First-principles data

PET-MAD-S 1.6 (machine-learned potential) run on tetragonal Mg2CdZn2Se5 (I-4m2, #119), [100] axis strained by +3.6%, remaining dimensions unchanged finished: ΔE vs. the undeformed cell = 8.469 meV atom⁻¹, uniaxial stress (+ tensile, − compressive) = 2.940 GPa